ErCoGe [Pnma, #62] / DFT-r2SCAN / density: 9.62 g/cm³ / energy above competing phases: -1 meV/atom / states at Fermi level: 0.39 per eV per atom
CoMoOF5 [P1] / r2SCAN+U+rVV10 / density: 4.36 g/cm³ / energy above competing phases: -23 meV/atom
In2Ge [P3m1, #156] / DFT-r2SCAN / density: 6.38 g/cm³ / cohesive energy: 2.88 eV/atom / states at Fermi level: 0.29 per eV per atom
InWN2 [P-6m2, #187], ISPIN = 1 / DFT-r2SCAN / density: 10.49 g/cm³ / cohesive energy: 5.27 eV/atom / states at Fermi level: 0.469 per eV per atom